Formula; Symmetry; Theory; Result
orthorhombic Zr3Zn2Ga; #65; r²SCAN; "Bader volume averaged over Zr sites 16.7 Å³; Bader volume averaged over Zn sites 19.3 Å³; Bader volume averaged over Ga sites 21.9 Å³"
RbZn2(BO3)Cl2; R32; r²SCAN; "Bader volume averaged over Rb sites 29.0 Å³; Bader volume averaged over Zn sites 11.4 Å³; Bader volume averaged over B sites 1.7 Å³; Bader volume averaged over O sites 16.8 Å³; Bader volume averaged over Cl sites 37.3 Å³"
α-Sr2P2O7; -; r²SCAN; "Bader volume averaged over Sr sites 16.8 Å³; Bader volume averaged over P sites 2.8 Å³; Bader volume averaged over O sites 16.5 Å³"
Rb3OsH7; P42/mnm; r²SCAN; "Bader volume averaged over Rb sites 29.8 Å³; Bader volume averaged over Os sites 19.3 Å³; Bader volume averaged over H sites 10.5 Å³"
TiNbPd; P4/nmm; r²SCAN; "Bader volume averaged over Ti sites 10.9 Å³; Bader volume averaged over Nb sites 19.0 Å³; Bader volume averaged over Pd sites 19.3 Å³"
BaHfSb2; R-3m; r2SCAN+rVV10; "Bader volume averaged over Ba sites 28.7 Å³; Bader volume averaged over Hf sites 16.9 Å³; Bader volume averaged over Sb sites 40.8 Å³"
Ca4PdGe; C2/c; r²SCAN; "Bader volume averaged over Ca sites 18.6 Å³; Bader volume averaged over Pd sites 47.5 Å³; Bader volume averaged over Ge sites 54.3 Å³"
monoclinic K2TlAgCl6; #14; r2SCAN+rVV10; "Bader volume averaged over K sites 21.0 Å³; Bader volume averaged over Tl sites 18.0 Å³; Bader volume averaged over Ag sites 18.3 Å³; Bader volume averaged over Cl sites 31.1 Å³"